Computed values

With r2SCAN, we obtain for a (111)-oriented surface of orthorhombic BaBeGeO4 (No. 33) a surface energy per unit area of 0.9 J/m^2.